Simulation summary

1. Si3Sn2Ge in Cm: PW91 SiGe–SiSn mixing energy (Cm endmembers as reference) 4.396 meV/atom